Simulation summary

Formula, System, Theory, Result
tetragonal PbTiO3, -, DFT-PBE, theoretical electronic band gap 1.92 eV
(110)-oriented D03-ordered Fe3Al surface, 6.1 Å thick, DFT-PBE, electronic density of states near the Fermi level (within about 0.2 eV) 0.942 states/eV per atom; near-EF spin polarization -50.77 %; maximum spin magnetic moment on a single atom 2.446 μ_B